a free-standing (111) film of 5 cation layers cut from polar orthorhombic (Pca21) ZrO2, polar axis c, with 1 × (O replaced by N on the positive face and O replaced by F on the negative face) per 46 Å² cell | r2SCAN+rVV10 (remark: not checked against measurements) | mean bond length of N bound to 4 cations (inside the film) 2.14 Å | mean Bader charge of N bound to 4 cations (inside the film) -1.64 e
vacuum-separated HfO₂ (001) slab containing 6 cation planes and constructed from the tetragonal structure (space group P42/nmc), Miller indices based on a 3.6 × 3.6 × 5.2 Å unit cell, replacement of 3 O with 2 N, 1 such per 25 Å² cell on each surface | r2SCAN+rVV10 (remark: not checked against measurements; the film left that phase as it relaxed, and what it became depends on the search) | average bond length of 4-fold coordinated surface N 2.17 Å | average net atomic charge (Bader) of surface nitrogen with 4 cation neighbors -1.72 e | average bond length of 2-fold coordinated surface O 2.01 Å | average net atomic charge (Bader) of surface oxygen with 2 cation neighbors -1.28 e
a free-standing (010) film of 6 cation layers cut from monoclinic (P21/c) Hf0.5Zr0.5O2, Hf and Zr in alternate planes, with 1 × (3 O replaced by 2 N) on each face per 27 Å² cell | r2SCAN+rVV10 (remark: not checked against measurements) | average M–N_4c bond length at the lower-vacuum-level surface 2.15 Å | mean Bader (AIM) charge per N atom bonded to 4 cations at the face whose vacuum level lies lower -1.71 e | average M–O_2c bond length at the lower-vacuum-level surface 1.99 Å | mean Bader (AIM) charge per O atom bonded to 2 cations at the face whose vacuum level lies lower -1.28 e | average M–O_4c bond length at the lower-vacuum-level surface 2.20 Å | mean Bader (AIM) charge per O atom bonded to 4 cations at the face whose vacuum level lies lower -1.38 e
unsupported slab model of β-Ga₂O₃(2̄01) built from 6 cation layers of the C2/m crystal, indexed on a 12.2 × 3.0 × 5.8 Å cell, 2×1 cell, with 1 × (3 O replaced by 2 N) on each face per 45 Å² cell | r2SCAN+rVV10 (remark: not checked against measurements) | mean bond length of N bound to 4 cations (inside the film) 1.96 Å | mean Bader charge of N bound to 4 cations (inside the film) -1.58 e
free-standing rs-AlN(110) (bulk space group Fm-3m, thickness of 9 cation layers), unpassivated | r2SCAN+rVV10 (remark: not checked against measurements) | average bond length of 4-fold coordinated surface N 1.97 Å | average net atomic charge (Bader) of surface nitrogen with 4 cation neighbors -2.27 e
wurtzite GaN (101̄0) slab model (space group P63mc, 6 cation layers, no substrate), 2×1 surface unit cell, area 33 Å², H₂O adsorbed on both sides, 3 on each | r2SCAN+rVV10 (remark: not checked against measurements) | average bond length of 4-fold coordinated surface N 1.95 Å | average net atomic charge (Bader) of surface nitrogen with 4 cation neighbors -1.62 e | average M–NH bond length for surface NH coordinated to 3 cations 1.95 Å | average q_Bader of surface NH bound to 3 cations -1.06 e | average Bader charge q of non-cation-bound NH₃ at the surface 0.04 e | average bond length of 3-fold coordinated surface O 1.90 Å